First-principles data

HSE06 gives SrSnIr2O6 [C2/m] a net spin moment of 0.00 Bohr magnetons per atom.
r2SCAN predicts that In4Ca3O8 [I4/mmm, no. 139] has a net spin moment of 0.00 Bohr magnetons per atom.
r2SCAN gives Ti8O5N3F8 [Pm, no. 6] (remark: the magnetic order is undecided) a net spin moment of 0.21 Bohr magnetons per atom.
PBE0 gives Si2CN4 [Aea2, no. 41] a net spin moment of 0.00 Bohr magnetons per atom.